DFT results

We ran PBEsol on rescaled r²SCAN geometries on a free-standing (010) slab, 0.97 nm thick, of HfSi2 (hafnium disilicide) [Cmcm] (6 atomic planes, Si termination top and bottom, bulk-truncated d12(Si–Hf) = 2.10 Å, 300 K, I ∥ [001]) (remark: not checked against measurements) and found that its ballistic electrical conductance per unit transverse length is 10.0 G₀/nm, its G_ballistic/A is 0.803 ×10¹⁵ S/m², its ballistic conductance per unit area relative to bulk is 1.90 and its conductivity ratio σ/σ_bulk assuming equal, constant relaxation times is 1.39.

When a free-standing (111) slab, 1.77 nm thick, of CoSi (cobalt monosilicide) [P2_13] (thickness: 28 atomic layers, surfaces: nonequivalent, top termination: Co, cut 0.71 Å above the next Si layer, temperature: 300 K, current direction: [1-21]) is calculated with RPBE on rescaled r²SCAN geometries (remark: not checked against measurements; functionals differ widely on its moments), the ballistic electrical conductance per unit transverse length is 2.97 G₀/nm, the G_ballistic/A is 0.128 ×10¹⁵ S/m², the ballistic conductance per unit area relative to bulk is 1.68, the conductivity ratio σ/σ_bulk assuming equal, constant relaxation times is 1.23 and the ratio of majority-spin to total ballistic conductance is 33 %.

We ran r2SCAN meta-GGA on a free-standing (100) slab, 0.84 nm thick, of PdSi (palladium monosilicide) [Pnma] (12 atomic planes, Si termination top and bottom, bulk-truncated d12(Si–Pd) = 0.97 Å, 300 K, I ∥ [001]) (remark: not checked against measurements) and found that its ballistic conductance per unit width for a Fermi level shift of -0.2 eV is 3.52 G₀/nm, its ballistic conductance per unit width for a Fermi level shift of -0.1 eV is 3.08 G₀/nm, its ballistic conductance per unit width for a Fermi level shift of +0.1 eV is 3.08 G₀/nm and its ballistic conductance per unit width for a Fermi level shift of +0.2 eV is 4.33 G₀/nm.

When a free-standing (110) slab, 1.14 nm thick, of TiSi2 (titanium disilicide) [Cmcm] (20 atomic layers, symmetric Si termination, as-cut d12 = 0.40 Å to the subsurface Si layer, T = 300 K, I ∥ [001]) is calculated with r2SCAN meta-GGA (remark: not checked against measurements), the ballistic electrical conductance per unit transverse length is 4.11 G₀/nm, the G_ballistic/A is 0.280 ×10¹⁵ S/m², the ballistic conductance per unit area relative to bulk is 0.747 and the conductivity ratio σ/σ_bulk assuming equal, constant relaxation times is 0.377.

We ran r2SCAN meta-GGA on a free-standing (0001) slab, 1.9 nm thick, of VSi2 (vanadium disilicide) [P6_222] (conduction along [10-10] at 300 K, 9 atomic planes thick) (remark: not checked against measurements; magnetic here, unlike the bulk, perhaps spuriously) and found that its ballistic conductance per unit width for a Fermi level shift of -0.2 eV is 6.58 G₀/nm, its ballistic conductance per unit width for a Fermi level shift of -0.1 eV is 6.67 G₀/nm, its ballistic conductance per unit width for a Fermi level shift of +0.1 eV is 6.25 G₀/nm and its ballistic conductance per unit width for a Fermi level shift of +0.2 eV is 7.80 G₀/nm.

When a free-standing 1.13 nm thick (111) film of Pt [Fm-3m] (5 atomic layers, with 7.5 Cl atoms/nm² adsorbed in an ordered layer on the top face, 300 K, current along [1-21]) is calculated with PBEsol + non-self-consistent spin-orbit coupling (remark: not checked against measurements; the adsorbed atoms are so close that they probably repel and overlap), the ballistic electrical conductance per unit transverse length is 19.6 G₀/nm, the G_ballistic/A is 1.34 ×10¹⁵ S/m², the ballistic conductance per unit area relative to bulk is 0.756, the conductivity ratio σ/σ_bulk assuming equal, constant relaxation times is 0.553 and the ballistic conductance normalized to the clean-film value in the same crystallographic direction is 0.888.

When a free-standing 0.64 nm thick (110) film of HfN [Fm-3m] (4 atomic layers, 300 K, current along [001]) is calculated with PBEsol on rescaled r²SCAN geometries (remark: not checked against measurements; functionals differ widely on its moments; a lower magnetic state may have been missed), the ballistic conductance per unit width for a Fermi level shift of -0.2 eV is 4.55 G₀/nm, the ballistic conductance per unit width for a Fermi level shift of -0.1 eV is 3.83 G₀/nm, the ballistic conductance per unit width for a Fermi level shift of +0.1 eV is 5.21 G₀/nm and the ballistic conductance per unit width for a Fermi level shift of +0.2 eV is 6.40 G₀/nm.

When a free-standing (111) slab, 1.93 nm thick, of TaC (tantalum monocarbide) [Fm-3m] (15 atomic layers thick, Ta-terminated top and bottom, current in the [10-1] direction at 300 K) is calculated with RPBE on rescaled r²SCAN geometries (remark: not checked against measurements), the ballistic electrical conductance per unit transverse length is 14.0 G₀/nm, the G_ballistic/A is 0.557 ×10¹⁵ S/m², the ballistic conductance per unit area relative to bulk is 0.526 and the conductivity ratio σ/σ_bulk assuming equal, constant relaxation times is 0.263.

We ran PBEsol on rescaled r²SCAN geometries on a free-standing (001) slab, 2.85 nm thick, of TaP (tantalum phosphide) [I4_1md] (at 300 K, transport along the less conducting in-plane <100> axis, 20 atomic planes, top and bottom surfaces differ, upper one terminated by Ta) (remark: not checked against measurements; functionals differ widely on its moments) and found that its ballistic conductance per unit width for a Fermi level shift of -0.2 eV is 13.7 G₀/nm, its ballistic conductance per unit width for a Fermi level shift of -0.1 eV is 12.3 G₀/nm, its ballistic conductance per unit width for a Fermi level shift of +0.1 eV is 7.76 G₀/nm and its ballistic conductance per unit width for a Fermi level shift of +0.2 eV is 6.83 G₀/nm.

We ran PBEsol on rescaled r²SCAN geometries on a free-standing (10-11) slab, 0.78 nm thick, of NbSi2 (niobium disilicide) [P6_222] (20 atomic layers, symmetric Si termination, as-cut d12 = 0.67 Å to the subsurface Si layer, T = 300 K, I ∥ [1-210]) (remark: not checked against measurements; partly reconstructed from the ideal cut) and found that its ballistic electrical conductance per unit transverse length is 1.79 G₀/nm, its G_ballistic/A is 0.179 ×10¹⁵ S/m², its ballistic conductance per unit area relative to bulk is 0.496 and its conductivity ratio σ/σ_bulk assuming equal, constant relaxation times is 0.332.

When a free-standing 0.91 nm thick (111) film of Mo [Im-3m] (10 atomic layers, 300 K, current along [10-1]) is calculated with RPBE on rescaled r²SCAN geometries (remark: not checked against measurements), the ballistic conductance per unit width for a Fermi level shift of -0.2 eV is 8.67 G₀/nm.

We ran r2SCAN meta-GGA on a free-standing 2.48 nm thick (010) film of ZrSi2 [Cmcm] (16 atomic layers, both faces Si-terminated and cut 2.14 Å above the next Zr layer, 300 K, current along [100]) (remark: not checked against measurements) and found that its ballistic electrical conductance per unit transverse length is 12.5 G₀/nm, its G_ballistic/A is 0.391 ×10¹⁵ S/m², its ballistic conductance per unit area relative to bulk is 1.18 and its conductivity ratio σ/σ_bulk assuming equal, constant relaxation times is 0.970.

When a free-standing 0.71 nm thick (111) film of Au [Fm-3m] (3 atomic layers, with 6.8 H atoms/nm² adsorbed in an ordered layer on the top face, 300 K, current along [10-1]) is calculated with PBEsol on rescaled r²SCAN geometries (remark: not checked against measurements), the ballistic conductance per unit width for a Fermi level shift of -0.2 eV is 6.39 G₀/nm, the ballistic conductance per unit width for a Fermi level shift of -0.1 eV is 6.80 G₀/nm, the ballistic conductance per unit width for a Fermi level shift of +0.1 eV is 6.08 G₀/nm and the ballistic conductance per unit width for a Fermi level shift of +0.2 eV is 6.08 G₀/nm.

We ran RPBE on rescaled r²SCAN geometries on a free-standing (11-20) slab, 0.61 nm thick, of Cu2Al3 [P-3m1] (conduction along [0001] at 300 K, 3 atomic planes thick) (remark: not checked against measurements) and found that its ballistic electrical conductance per unit transverse length is 4.24 G₀/nm, its G_ballistic/A is 0.524 ×10¹⁵ S/m², its ballistic conductance per unit area relative to bulk is 0.855 and its conductivity ratio σ/σ_bulk assuming equal, constant relaxation times is 0.728.

We ran RPBE on rescaled r²SCAN geometries on a free-standing (0001) slab, 0.52 nm thick, of Pt2Al3 [P-3m1] (5 atomic planes, Al termination top and bottom, bulk-truncated d12(Al–Pt) = 0.97 Å, 300 K, I ∥ [1-100]) (remark: not checked against measurements) and found that its ballistic conductance per unit width for a Fermi level shift of -0.2 eV is 4.22 G₀/nm, its ballistic conductance per unit width for a Fermi level shift of -0.1 eV is 5.06 G₀/nm, its ballistic conductance per unit width for a Fermi level shift of +0.1 eV is 3.39 G₀/nm and its ballistic conductance per unit width for a Fermi level shift of +0.2 eV is 2.66 G₀/nm.

When a free-standing (001) slab, 0.4 nm thick, of Pt2Si (diplatinum silicide) [I4/mmm] (3 atomic layers thick, Si-terminated top and bottom, current in the [110] direction at 300 K) is calculated with PBEsol on rescaled r²SCAN geometries (remark: not checked against measurements), the ballistic conductance per unit width for a Fermi level shift of -0.2 eV is 1.68 G₀/nm, the ballistic conductance per unit width for a Fermi level shift of -0.1 eV is 1.49 G₀/nm, the ballistic conductance per unit width for a Fermi level shift of +0.1 eV is 1.60 G₀/nm and the ballistic conductance per unit width for a Fermi level shift of +0.2 eV is 1.64 G₀/nm.

We ran r2SCAN meta-GGA on a free-standing 1.19 nm thick (111) film of Ag [Fm-3m] (5 atomic layers, with 6.9 F atoms/nm² adsorbed in an ordered layer on the top face, 300 K, current along [1-21]) (remark: not checked against measurements) and found that its ballistic electrical conductance per unit transverse length is 11.0 G₀/nm, its G_ballistic/A is 0.719 ×10¹⁵ S/m², its ballistic conductance per unit area relative to bulk is 0.829, its conductivity ratio σ/σ_bulk assuming equal, constant relaxation times is 0.667 and its ballistic conductance normalized to the clean-film value in the same crystallographic direction is 0.821.

We ran PBEsol on rescaled r²SCAN geometries on a free-standing (0001) slab, 3.02 nm thick, of MoP (molybdenum phosphide) [P-6m2] (19-atomic-layer slab, Mo termination on both surfaces, ordered N overlayer adsorbed on the upper one at a coverage of 5.5 atoms/nm², 300 K, current ∥ [1-100]) (remark: not checked against measurements) and found that its ballistic conductance per unit width for a Fermi level shift of -0.2 eV is 20.6 G₀/nm, its ballistic conductance per unit width for a Fermi level shift of -0.1 eV is 20.5 G₀/nm, its ballistic conductance per unit width for a Fermi level shift of +0.1 eV is 19.6 G₀/nm and its ballistic conductance per unit width for a Fermi level shift of +0.2 eV is 18.9 G₀/nm.

We ran r2SCAN meta-GGA on a free-standing (110) slab, 1.25 nm thick, of PtAl2 (platinum dialuminide) [Fm-3m] (conduction along [1-10] at 300 K, 6 atomic planes thick) (remark: not checked against measurements) and found that its ballistic conductance per unit width for a Fermi level shift of -0.2 eV is 9.96 G₀/nm, its ballistic conductance per unit width for a Fermi level shift of -0.1 eV is 10.1 G₀/nm, its ballistic conductance per unit width for a Fermi level shift of +0.1 eV is 10.5 G₀/nm and its ballistic conductance per unit width for a Fermi level shift of +0.2 eV is 10.6 G₀/nm.

We ran PBEsol + non-self-consistent spin-orbit coupling on rescaled r²SCAN geometries on a free-standing (100) slab, 1.76 nm thick, of TaN (tantalum mononitride) [Fm-3m] (conduction along [001] at 300 K, 8 atomic planes thick) (remark: not checked against measurements) and found that its ballistic conductance per unit width for a Fermi level shift of -0.2 eV is 22.0 G₀/nm, its ballistic conductance per unit width for a Fermi level shift of -0.1 eV is 22.2 G₀/nm, its ballistic conductance per unit width for a Fermi level shift of +0.1 eV is 22.8 G₀/nm and its ballistic conductance per unit width for a Fermi level shift of +0.2 eV is 22.3 G₀/nm.

When a free-standing (100) slab, 1.22 nm thick, of PtAl [P2_13] (thickness: 10 atomic layers, both terminations: Al/Pt, cut 0.92 Å above the next Al/Pt layer, top-face adsorbate: F (ordered, 4.2 atoms/nm²), T: 300 K, current: in-plane <100> axis of lower conductance) is calculated with PBEsol on rescaled r²SCAN geometries (remark: not checked against measurements), the ballistic electrical conductance per unit transverse length is 4.21 G₀/nm, the G_ballistic/A is 0.268 ×10¹⁵ S/m², the ballistic conductance per unit area relative to bulk is 1.29, the conductivity ratio σ/σ_bulk assuming equal, constant relaxation times is 1.05 and the ballistic conductance normalized to the clean-film value in the same crystallographic direction is 0.824.

When a free-standing 1.84 nm thick (100) film of NbP [I41md] (11 atomic layers, 300 K, current along [001]) is calculated with PBEsol on rescaled r²SCAN geometries (remark: not checked against measurements; functionals differ widely on its moments; very sensitive to the Fermi level), the ballistic electrical conductance per unit transverse length is 1.45 G₀/nm, the G_ballistic/A is 0.0615 ×10¹⁵ S/m², the ballistic conductance per unit area relative to bulk is 2.29 and the conductivity ratio σ/σ_bulk assuming equal, constant relaxation times is 1.06.

We ran RPBE on rescaled r²SCAN geometries on a free-standing 0.36 nm thick (101) film of Os2Al3 [I4/mmm] (6 atomic layers, both faces Al-terminated and cut 0.59 Å above the next Al layer, 300 K, current along [1-1-1]) (remark: not checked against measurements) and found that its ballistic electrical conductance per unit transverse length is 1.29 G₀/nm, its G_ballistic/A is 0.272 ×10¹⁵ S/m², its ballistic conductance per unit area relative to bulk is 0.907 and its conductivity ratio σ/σ_bulk assuming equal, constant relaxation times is 0.532.

When a free-standing (111) slab, 1.39 nm thick, of TiAl (titanium aluminide) [P4/mmm] (slab of 6 atomic layers, T = 300 K, current in the [11-2] direction, Miller indices based on the 4-atom cell) is calculated with RPBE on rescaled r²SCAN geometries (remark: not checked against measurements; a lower magnetic state may have been missed), the ballistic conductance per unit width for a Fermi level shift of -0.2 eV is 8.50 G₀/nm, the ballistic conductance per unit width for a Fermi level shift of -0.1 eV is 8.03 G₀/nm, the ballistic conductance per unit width for a Fermi level shift of +0.1 eV is 8.22 G₀/nm and the ballistic conductance per unit width for a Fermi level shift of +0.2 eV is 9.09 G₀/nm.